Calculated properties

We ran DFT (r2SCAN) on the (20-1) NpRuGa2 surface (P21/m) and found that its work function φ is 4.08 eV.
We ran DFT (r2SCAN) on the (210) NbCoSi surface (Pnma) (NM calculation) and found that its work function φ is 4.63 eV.
We ran DFT (r2SCAN) on the (14-50) Y3Pd4 surface (R-3) and found that its work function φ is 3.52 eV.
When the (20-21) LaPd3Pt2 surface (P6/mmm) is calculated with DFT (r2SCAN), the work function φ is 4.17 eV.